## a-La0.6Al0.4O1.5 in contact with InGaSb2
r2SCAN with hybrid band edges results
remark: a learned potential made the glass; this method failed its lab check
CBO (barrier for electrons): 2.95 eV
VBO (barrier for holes): 2.897 eV